First-principles data

* C$_{32}$H$_{30}$Si$_2$ in P$\bar{1}$, no. 2: r²SCAN+rVV10 nearest neighbours (C–H) 1.08 Å, nearest neighbours (C–C) 1.22 Å, nearest neighbours (Si–C) 1.83 Å
* Ti5VAu2 in P-4m2: r2SCAN nearest neighbours (Ti–Ti) 2.49 Å, nearest neighbours (Ti–V) 2.54 Å, nearest neighbours (Ti–Au) 2.81 Å
* Hf3Zr2Co2 in C2/m: r2SCAN nearest neighbours (Hf–Co) 2.56 Å, nearest neighbours (Zr–Co) 2.66 Å
* SrCaAu$_6$ intermetallic in Pm$\bar{3}$, no. 200: r2SCAN nearest neighbours (Au–Au) 2.74 Å, nearest neighbours (Ca–Au) 3.09 Å, nearest neighbours (Sr–Au) 3.11 Å
* C$_7$H$_5$IO in P2$_1$/c, no. 14: r²SCAN+rVV10 nearest neighbours (C–H) 1.08 Å, nearest neighbours (C–O) 1.22 Å, nearest neighbours (C–C) 1.38 Å, nearest neighbours (C–I) 2.10 Å
* potassium strontium plutonium fluoride K$_2$SrPuF$_8$ in I$\bar{4}$m2, no. 119: r²SCAN+U nearest neighbours (Pu–F) 2.28 Å, nearest neighbours (Sr–F) 2.53 Å, nearest neighbours (K–F) 2.63 Å
* barium palladium silicide Ba$_2$PdSi in Amm2, no. 38: r2SCAN nearest neighbours (Pd–Si) 2.44 Å, nearest neighbours (Ba–Si) 3.26 Å, nearest neighbours (Ba–Pd) 3.27 Å
* potassium cadmium chloride K$_2$Cd$_3$Cl$_8$ in C2/m, no. 12: r²SCAN+rVV10 nearest neighbours (Cd–Cl) 2.59 Å, nearest neighbours (K–Cl) 3.05 Å
* magnesium palladium platinum boride Mg$_2$Pd$_2$Pt$_4$B in I4/mmm, no. 139: r2SCAN nearest neighbours (Pt–B) 2.07 Å, nearest neighbours (Pd–B) 2.10 Å, nearest neighbours (Mg–Pd) 2.83 Å
* Cr5MnIr6 in Immm: r2SCAN nearest neighbours (Cr–Ir) 2.65 Å, nearest neighbours (Mn–Ir) 2.66 Å
* potassium plutonium fluoride K$_3$PuF$_6$ in P2$_1$/c, no. 14: r2SCAN nearest neighbours (Pu–F) 2.27 Å, nearest neighbours (K–F) 2.57 Å
* palladium gold fluoride PdAuF$_4$ in C2/c, no. 15: r2SCAN nearest neighbours (Pd–F) 2.00 Å, nearest neighbours (Au–F) 2.01 Å
* HfTiON2 in I4mm: r2SCAN nearest neighbours (Ti–O) 1.78 Å, nearest neighbours (Hf–O) 1.97 Å, nearest neighbours (Ti–N) 2.05 Å
* silver cadmium fluoride Ag$_2$CdF$_6$ in P$\bar{1}$, no. 2: r2SCAN nearest neighbours (Ag–F) 2.09 Å, nearest neighbours (Cd–F) 2.26 Å
* ZnAl2Cl8 in C2/m: r²SCAN+rVV10 nearest neighbours (Al–Cl) 2.09 Å, nearest neighbours (Zn–Cl) 2.44 Å
* CsCoIO$_6$ in P312, no. 149: r2SCAN nearest neighbours (Co–O) 1.87 Å, nearest neighbours (I–O) 1.90 Å, nearest neighbours (Cs–O) 3.04 Å
* C$_{18}$H$_{14}$N$_4$O$_2$ in P$\bar{1}$, no. 2: r²SCAN+rVV10 nearest neighbours (H–N) 1.02 Å, nearest neighbours (C–H) 1.08 Å, nearest neighbours (C–O) 1.23 Å, nearest neighbours (C–N) 1.33 Å, nearest neighbours (C–C) 1.39 Å
* MgZrBi$_2$ intermetallic in P4/mmm, no. 123: r²SCAN+rVV10 nearest neighbours (Bi–Bi) 3.16 Å, nearest neighbours (Zr–Bi) 3.17 Å, nearest neighbours (Mg–Bi) 3.23 Å
* sodium strontium indium bromide NaSr$_2$InBr$_6$ in R3, no. 146: r²SCAN+rVV10 nearest neighbours (Na–Br) 2.96 Å, nearest neighbours (Sr–Br) 3.00 Å, nearest neighbours (In–Br) 3.18 Å
* CaFeZrNbO$_7$ in Cc, no. 9: r²SCAN+U nearest neighbours (Fe–O) 1.85 Å, nearest neighbours (Nb–O) 1.86 Å, nearest neighbours (Zr–O) 2.02 Å, nearest neighbours (Ca–O) 2.39 Å
* magnesium rhenium nitride Mg$_3$ReN$_4$ in Pmn2$_1$, no. 31: r2SCAN nearest neighbours (Re–N) 1.86 Å, nearest neighbours (Mg–N) 2.06 Å
* SrCa2N2 in P-3m1: r2SCAN nearest neighbours (Ca–N) 2.38 Å, nearest neighbours (Sr–N) 2.87 Å
* FrLiCdO2 in C2/m: r2SCAN nearest neighbours (Li–O) 1.98 Å, nearest neighbours (Cd–O) 2.18 Å, nearest neighbours (Fr–O) 3.04 Å
* calcium gold gallium antimonide Ca$_2$Au$_3$Ga$_4$Sb in P$\bar{4}$m2, no. 115: r2SCAN nearest neighbours (Au–Ga) 2.48 Å, nearest neighbours (Ga–Sb) 2.75 Å, nearest neighbours (Ca–Au) 3.30 Å
* MgTaRh$_2$ intermetallic in P4/mmm, no. 123: r2SCAN nearest neighbours (Ta–Rh) 2.68 Å, nearest neighbours (Mg–Rh) 2.77 Å
* Ga in C2/m, no. 12: r2SCAN nearest neighbours (Ga–Ga) 2.69 Å
* lithium calcium copper nitride LiCa$_2$CuN$_2$ in P4$_2$/mnm, no. 136: r2SCAN nearest neighbours (Cu–N) 1.84 Å, nearest neighbours (Li–N) 1.88 Å, nearest neighbours (Ca–N) 2.49 Å
* Mg$_2$ZrAg intermetallic in P4/mmm, no. 123: r2SCAN nearest neighbours (Mg–Ag) 2.88 Å, nearest neighbours (Zr–Zr) 3.10 Å
* FrNH$_2$ in P2$_1$/m, no. 11: r2SCAN nearest neighbours (N–H) 1.02 Å, nearest neighbours (Fr–N) 3.20 Å
* strontium platinum rhodium oxide SrPt$_3$Rh$_4$O$_{12}$ in Im$\bar{3}$, no. 204: r2SCAN nearest neighbours (Pt–O) 1.96 Å, nearest neighbours (Rh–O) 2.04 Å, nearest neighbours (Sr–O) 2.70 Å
* potassium aluminum fluoride KAlF$_4$ in P2$_1$/m, no. 11: r2SCAN nearest neighbours (Al–F) 1.76 Å, nearest neighbours (K–F) 2.61 Å
* TiV5 in Cmmm: r2SCAN nearest neighbours (V–V) 2.57 Å, nearest neighbours (Ti–V) 2.65 Å